DFT results

Ta2NbC3 (Immm), (001) surface, 14.3 Å film
functional: PBE
density of states within about 0.2 eV of the Fermi energy: 0.417 states/eV per atom

Ga3AsSb2 (P3m1, No. 156)
functional: LDA
remark: doubtful
density of states within about 0.2 eV of the Fermi energy: 0.036 states/eV per atom

Si2CGe (Cm, No. 8)
functional: PBE
density of states within about 0.2 eV of the Fermi energy: 0.121 states/eV per atom

In, film, in (001) orientation,, thickness of about 14 Å, with substitution of the outermost In by Au
functional: PBE
density of states within about 0.2 eV of the Fermi energy: 0.354 states/eV per atom

Mg2PdZn (P4/mmm, No. 123), (110) slab, 4.5 Å thick film
functional: revPBE
density of states within about 0.2 eV of the Fermi energy: 0.471 states/eV per atom

TiNb3C2N2 (P-6m2, No. 187), (11-20) slab, 6.1 Å thick film
functional: PBE
density of states within about 0.2 eV of the Fermi energy: 0.532 states/eV per atom

PtGe2 (Pnnm, No. 58)
functional: PBEsol
density of states within about 0.2 eV of the Fermi energy: 0.365 states/eV per atom

beta-SrSi2, (100) slab, 8.8 Å thick film
functional: rev-vdW-DF2
remark: doubtful
density of states within about 0.2 eV of the Fermi energy: 0.457 states/eV per atom

Co, film, in (0001) orientation,, thickness of about 14 Å, with substitution of the outermost Co by Ir
functional: LDA (VWN)
density of states within about 0.2 eV of the Fermi energy: 1.100 states/eV per atom
spin polarization around the Fermi energy: -22.67 %
largest atomic spin magnetic moment: 1.676 μ_B

VAlBi (P3112)
functional: WC
density of states within about 0.2 eV of the Fermi energy: 0.638 states/eV per atom
spin polarization around the Fermi energy: 31.44 %
largest atomic spin magnetic moment: 0.670 μ_B

Ni2CuAl (Pmm2)
functional: r²SCAN
density of states within about 0.2 eV of the Fermi energy: 0.519 states/eV per atom
⟨vF⟩: 4.166 10⁵ m/s

CoNiGeSi (Pmn21)
functional: r²SCAN
density of states within about 0.2 eV of the Fermi energy: 0.311 states/eV per atom

W2Cr5 (C2/m, No. 12)
functional: r²SCAN
density of states within about 0.2 eV of the Fermi energy: 0.618 states/eV per atom

B2 YAu (Pm-3m, No. 221), (110) slab, 10.2 Å thick film
functional: revPBE
density of states within about 0.2 eV of the Fermi energy: 0.785 states/eV per atom

Ni2Au3Al3 (P4mm, No. 99), (110) slab, 11.5 Å thick film
functional: PBE
density of states within about 0.2 eV of the Fermi energy: 0.443 states/eV per atom

TiWGe (P-62m, No. 189), (10-10) slab, 12.1 Å thick film
functional: r²SCAN
density of states within about 0.2 eV of the Fermi energy: 0.682 states/eV per atom

PdNiSi (P-62m, No. 189), (10-10) slab, 10.7 Å thick film
functional: r²SCAN
density of states within about 0.2 eV of the Fermi energy: 0.322 states/eV per atom

Na2CdSi (F-43m), (110) surface, 7.4 Å film
functional: PBEsol
remark: doubtful
density of states within about 0.2 eV of the Fermi energy: 0.275 states/eV per atom

rock-salt InN (Fm-3m), (001) surface, 14.0 Å film
functional: PBEsol
density of states within about 0.2 eV of the Fermi energy: 0.149 states/eV per atom

TaWMo (P3m1), (11-20) surface, 9.1 Å film
functional: PBEsol
density of states within about 0.2 eV of the Fermi energy: 0.732 states/eV per atom

AlVC2 (P3m1, No. 156), (11-20) slab, 5.1 Å thick film
functional: rev-vdW-DF2
density of states within about 0.2 eV of the Fermi energy: 0.383 states/eV per atom

RuIr (R-3m, No. 166)
functional: PBEsol
density of states within about 0.2 eV of the Fermi energy: 0.890 states/eV per atom
⟨vF⟩: 7.110 10⁵ m/s

D019 MoCo3
functional: RPBE
density of states within about 0.2 eV of the Fermi energy: 0.728 states/eV per atom
spin polarization around the Fermi energy: -11.08 %
largest atomic spin magnetic moment: 0.399 μ_B

CrMo3C2N2 (P-3m1), (11-20) surface, 5.7 Å film
functional: PBEsol
remark: doubtful
density of states within about 0.2 eV of the Fermi energy: 0.703 states/eV per atom